gas-phase dissociative electron attachment e⁻ + GeHMeCl2 → GeHCl2 + CH3⁻
functional: PBE0-D3(BJ)//ωB97X-D3(BJ)
remark: not checked against measurements
thermochemical threshold energy at 0 K: 3.36 eV

clean NiSi(010) surface (indexed in Pnma with b as the shortest axis), Cl atom (in AlCl2; bonded to Al, and to Ni of the surface) of reacted AlMeCl2 (split into AlCl2 (on Ni and Si) and CH3 (on Si)), adsorption density 0.89 nm⁻²
functional: PBEsol ΔSCF on r2SCAN+rVV10 geometries
remark: not checked against measurements; the thin slab distorts; the surface is metastable, as it has a lower form; other products may be lower
core-level Cl 2p3/2 binding-energy shift (relative to Cl bonded to Al in gaseous AlMeCl2, after adding the adsorbate-free surface's work function): -2.58 eV

bare W(110) slab, reaction BuNH2 → C4H10N* + H* (by N-H scission; BuNH2 = butylamine), 1.13 nm² supercell, gas pressure 10 Pa
functional: transition-state theory on r2SCAN+rVV10
remark: this method missed its lab check on sticking probabilities; with estimated vibrations
log10 of the net rate per site in s⁻¹, ignoring competing reactions (150 °C): 2.8
log10 of the net rate per site in s⁻¹, ignoring competing reactions (250 °C): 4.2
log10 of the net rate per site in s⁻¹, ignoring competing reactions (350 °C): 4.4
log10 of the net rate per site in s⁻¹, ignoring competing reactions (450 °C): 4.3

aqueous reaction of HCl with B(OH)2-OSi(OH)3 (a model cluster for borosilicate glass) that breaks the B–O bond, 3 additional explicit water molecules, 1 M preassociated etchant, associative pathway
functional: ωB97M-V/SMD//B3LYP-D4
remark: this method missed its lab check
Gibbs energy of the reactant complex relative to the separated reactants (25 °C): 7.7 kJ/mol
Gibbs energy of the first transition state relative to the separated reactants (B-Cl forms, 25 °C): 73.9 kJ/mol
Gibbs energy of the first intermediate relative to the separated reactants (adduct, 25 °C): 63.7 kJ/mol
Gibbs energy of the second intermediate relative to the separated reactants (adduct, 25 °C): 79.3 kJ/mol
Gibbs energy of the third transition state relative to the separated reactants (B-O breaks, 25 °C): 91.3 kJ/mol
Gibbs energy of the product complex relative to the separated reactants (25 °C): 69.4 kJ/mol

indium phosphide in F-43m, ordered substitutional alloy with Ga occupying 1/8 of the In sites, charge-neutral In7GaP8 cell with F-43m symmetry
functional: r²SCAN
mean lattice constant a (of the host's cell): 5.851 Å
volume change per Ga atom (from the pure host): -11.6 Å³

wurtzite ZnO in P63mc, Ga on Zn's site next to Mg on Zn's site, charge +1, atom: Mg with 4 O at 1.95 to 2.00 Å, part of the defect
functional: r²SCAN
Bader charge of Mg (ground state): 1.66 e

fragmentation of adsorbed SiIOCH(CH3)2 into CH3CH(CH3)O and SiI adspecies on Si-terminated TiSi2(111), Strukturbericht C54
functional: rev-vdW-DF2
remark: not checked against measurements
reaction energy (each species adsorbed separately): 0.15 eV

CH3NCH* on Si-terminated Mo3Si(110)
functional: optB88-vdW//rev-vdW-DF2
remark: the same calculation in rev-vdW-DF2 missed its lab check
formation energy (against CH4(g), NH3(g) and H2(g)): 1.87 eV

GeAsSe in Pnna, interstitial Mg
functional: r2SCAN+rVV10
remark: this charge state isn't settled
distance from the Mg atom to its nearest neighbour, Se (charge +2): 2.57 Å
distance from the Mg atom to its nearest neighbour, Se (charge 0): 2.57 Å
distance from the Mg atom to its nearest neighbour, Se (charge -2): 2.58 Å

*Al(CH3)F2 → *Al(CH3)F + *F over Mo(111)
functional: optB88-vdW//rev-vdW-DF2
remark: the same calculation in rev-vdW-DF2 missed its lab check
activation barrier from the adsorbed reactant: 0.84 eV
energy of the transition state relative to the gas-phase reactant: -2.11 eV

amorphous SiO2 with 4.1 OH per nm², band of the Si-O stretch of OH bonded to Si (mixed with the motion of the slab's own bonds; 3 modes per cell), 1.5 nm² cell
functional: rev-vdW-DF2
remark: not checked against measurements; one small patch, and a learned potential made the glass
infrared intensity (per cell, field normal to the surface): 50 km/mol

HfO2 (amorphous), one Ar atom, at one cell's limiting aperture, a ring window of 4 Hf and 4 O atoms, centered 2.03 Å from the closest atom of the undeformed glass, nearest contact Ar–O 2.41 Å
functional: transition-state theory on r2SCAN+rVV10
remark: not checked against measurements; a learned potential made the glass; bonds of the glass change; a lower path may be missing; uncertain by an order of magnitude or more; a real film may be far more permeable
log10 of the permeability in mol/(m s Pa) (that cell's, dilute gas, 25 °C): -85.6
log10 of the permeability in mol/(m s Pa) (that cell's, dilute gas, 200 °C): -59.4
log10 of the permeability in mol/(m s Pa) (that cell's, dilute gas, 400 °C): -46.0